Task: estimate the HSE result for the (001) facet of ordered Ga₀.₅Al₀.₅Cl₂ [P2₁/c, No. 14] (14.1-Å-thick slab).
Answer: ionization energy 7.64 eV